DFT results

crystal & theory & remark & result \\
\hline
a-Ge32S38Te30 & r²SCAN with HSE06's shift & a learned potential made the glass; this method failed a lab check: Tauc gap, between like materials & calculated optical gap E_opt from Tauc extrapolation 0.886 eV \\
amorphous Pb50Zr50 oxide & r²SCAN with HSE06's shift & a learned potential made the glass & calculated optical gap E_opt from Tauc extrapolation 3.04 eV; refractive index (633 nm) 2.266 \\
amorphous Si51B49 oxynitride with 46% N & r²SCAN with HSE06's shift & a learned potential made the glass & calculated optical gap E_opt from Tauc extrapolation 4.93 eV; refractive index (633 nm) 1.673 \\
amorphous Si48B27Ca25 oxide & r²SCAN with HSE06's shift & a learned potential made the glass & calculated optical gap E_opt from Tauc extrapolation 6.80 eV; refractive index (633 nm) 1.549 \\
a-P15S7Sb55Te23 & r²SCAN with HSE06's shift & a learned potential made the glass; this method failed a lab check: Tauc gap, between like materials & calculated optical gap E_opt from Tauc extrapolation 0.315 eV \\
a-La0.5Zr0.31Hf0.19OxNy (N/(N+O) = 0.12) & r²SCAN with HSE06's shift & a learned potential made the glass & calculated optical gap E_opt from Tauc extrapolation 3.83 eV; refractive index (633 nm) 2.186 \\
a-TiO2-Bi2O3-TeO2 (23 mol% TeO2 and 9.3 mol% Bi2O3, balance TiO2) & r²SCAN with HSE06's shift & a learned potential made the glass & calculated optical gap E_opt from Tauc extrapolation 3.59 eV; refractive index (633 nm) 2.338 \\
amorphous WO3/In2O3-doped SnO2 (19 mol% WO3 and 5.8 mol% In2O3) & r²SCAN with HSE06's shift & a learned potential made the glass & calculated optical gap E_opt from Tauc extrapolation 3.15 eV; refractive index (633 nm) 2.054 \\
a-Sb35Se50Sn15 & r²SCAN with HSE06's shift & a learned potential made the glass; this method failed a lab check: Tauc gap, between like materials & calculated optical gap E_opt from Tauc extrapolation 0.803 eV \\
amorphous Ge23In10Te67 & r²SCAN with HSE06's shift & a learned potential made the glass; this method failed a lab check: Tauc gap, between like materials & calculated optical gap E_opt from Tauc extrapolation 0.546 eV \\
a-La2O3-TiO2-Nb2O5 (39.7 mol% La2O3 and 19 mol% Nb2O5, balance TiO2) & r²SCAN with HSE06's shift & a learned potential made the glass & calculated optical gap E_opt from Tauc extrapolation 4.46 eV; refractive index (633 nm) 2.133 \\
amorphous Si50La35Zr15 oxynitride with 8% N & r²SCAN with HSE06's shift & a learned potential made the glass & calculated optical gap E_opt from Tauc extrapolation 4.86 eV; refractive index (633 nm) 1.878 \\